First-principles data

Crystal, Space group, Theory, Mean atomic volume [A^3/atom]
CdB4Ge, Pmmm, r2SCAN, 10.8